DFT results

| Compound | Symmetry | Theory | Density of states within about 0.2 eV of the Fermi energy [states/eV per atom] | G_VRH [GPa] | Young's modulus E in the Hill approximation [GPa] | Elastic modulus C11 [GPa] | Elastic modulus C12 [GPa] | Elastic modulus C13 [GPa] |
|---|---|---|---|---|---|---|---|---|
| NbWCo6 | P-6m2 | PBEsol | 0.961 | 146.9 | 376.9 | 493.6 | 199.1 | 167.7 |